Calculated properties

crystal & system & functional & remark & core-level N 1s binding-energy shift (relative to N bonded to 2 H and C in gaseous BuNH2) [eV] \\
\hline
SiO$_{2}$ (amorphous, 4.1 surface OH per nm²) & N atom (in a molecule with no bond to the surface; bonded to 2 H and C; accepting an H bond from O, donating an H bond to O) of intact adsorbed BuNH2, areal coverage of 0.69 per square nanometer & HSE06 ΔSCF on r²SCAN+rVV10 geometries & not checked against measurements; one small patch, and a learned potential made the glass; the surface is metastable, as it has a lower form & 0.37 \\